First-principles data

When the band of the torsion of CH3 bonded to C (mixed with the motion of the slab's own bonds; one mode per cell) at the reacting site after the step Si-H* + Hf(NEtMe)4 → Si-Hf(NEtMe)3* + HNEtMe on Si0.5Ge0.5(100)-(2×1) at 1 ML H coverage (one H on each dimer atom) (A_cell = 1.2 nm²) is calculated with r2SCAN+rVV10 (remark: one random arrangement of the alloy; the product may have lower forms; less sure, as it couples to atoms that were held), the share of the named motion in the band is 33 %.

We ran r2SCAN+rVV10 on the band of the twist of CH2 bonded to C and N (the lower in wavenumber of 2 such; one mode per cell) at the reacting site after the step O-H* + SiMe3(NEt2) → O-SiMe2(NEt2)* + CH4 on a-SiO2 (4.1 OH/nm²) (A_cell = 1.5 nm²) (remark: one small patch, and a learned potential made the glass; the product may have lower forms) and found that its share of the named motion in the band is 77 %.

When the band of the bend of OH bonded to Hf (one mode per cell) at the reacting site before the step O-H* + ZrCl4 → O-ZrCl3* + HCl on hydroxylated m-HfO2(-111) with 2.3 terminal and 2.3 bridging OH groups per nm² (A_cell = 1.3 nm²) is calculated with r2SCAN+rVV10, the share of the named motion in the band is 80 %.

When the band of the bend of NH bonded to Mo and Si (mixed with the Mo-N stretch of N bonded to C and Mo; one mode per cell) at the reacting site after the step N-H* + Mo(NtBu)2(NMe2)2 → N-Mo(NtBu)2(NMe2)* + HNMe2 on β-Si3N4(0001) with 6.0 NH2 and 6.0 NH per nm² (1.5 nm² cell) is calculated with r2SCAN+rVV10 (remark: the product may have lower forms), the share of the named motion in the band is 59 %.

When the band of the bend of NH bonded to Al and Hf (mixed with the Al-N stretch of NH2 bonded to Al; the lower in wavenumber of 2 such; one mode per cell) at the reacting site after the step N-H* + HfCl4 → N-HfCl3* + HCl on AlN(10-10) surface with each top-layer Al capped by one NH2 and each top-layer N by one H (A_cell = 0.9 nm²) is calculated with r2SCAN+rVV10 (remark: noisy force constants; the product may have lower forms), the share of the named motion in the band is 46 %.

We ran r2SCAN+rVV10 on the band of the symmetric Si-Cl stretch of Cl bonded to Si (mixed with the motion of the slab's own bonds; Si-Si stretch of Si bonded to three Cl and Si; the lower in wavenumber of 2 such; one mode per cell) at the reacting site after the step SiHCl3(g) → SiCl3* + H* (at the two atoms of one dimer (bare Si and bare Si)) on pristine Si(001)(2×1) (A_cell = 2.4 nm²) (remark: the product may have lower forms; less sure, as it couples to atoms that were held) and found that its share of the named motion in the band is 41 %.

When the band of the bend of CH bonded to two C and Rh (mixed with the bend of CH bonded to two C and Ru; the 6th highest in wavenumber of 6 such; 4 modes per cell) at the reacting site after the step RuCp2 → Ru(C5H5)* + C5H5* on clean Rh(111) surface (A_cell = 1.0 nm²) is calculated with r2SCAN+rVV10 (remark: the product may have lower forms), the share of the named motion in the band is 73 %.

When the band of the torsion of OH bonded to Ga (mixed with the Ga-O stretch of OH bonded to Ga; the highest in wavenumber of 4 such; one mode per cell) on GaN(0001) with H2O on one quarter of the topmost Ga atoms and OH on all the others (A_cell = 1.0 nm²) is calculated with r2SCAN+rVV10 (remark: the slab has an unscreened polarization field), the share of the named motion in the band is 49 %.

We ran r2SCAN+rVV10 on the band of the skeletal bend at C bonded to O and Ru (mixed with the skeletal bend at Ru bonded to C and 9 Ru; 4 modes per cell) at the reacting site after the step W(CO)5* → W(CO)4* + CO* (earlier: W(CO)6 dissociates at its bond to CO) on bare Ru(0001) (1.0 nm² cell) (remark: the product may have lower forms) and found that its share of the named motion in the band is 63 %.

When the band of the antisymmetric stretch of H bonded to Mo and Si (mixed with the symmetric stretch of H bonded to Mo and Si; 2 modes per cell) at the reacting site after the step SiH4 → SiH3* + H* on bare Mo(110) (1.1 nm² cell) is calculated with r2SCAN+rVV10 (remark: the product may have lower forms), the share of the named motion in the band is 60 %.

We ran r2SCAN+rVV10 on the band of the bend of OH bonded to Mo and two Zr (the lower in wavenumber of 2 such; one mode per cell) at the reacting site after the step O-H* + MoO2Cl2 → O-MoO2Cl* + HCl on (001) facet of monoclinic ZrO2 hydroxylated to 7.5 bridging OH sites per nm² (A_cell = 1.1 nm²) (remark: the product may have lower forms; less sure, as it couples to atoms that were held) and found that its share of the named motion in the band is 80 %.